Simulation summary

Formula & Theory & Shortest N-Al distance (adsorbate N, surface Al) [Å] & Internal C-H bond length of the adsorbate [Å] & Internal C-N bond length of the adsorbate [Å] & Internal N-H bond length of the adsorbate [Å] \\
\hline
CH3NH adsorbed on Al-terminated NiAl(100) & rev-vdW-DF2 & 2.01 & 1.10 & 1.48 & 1.03 \\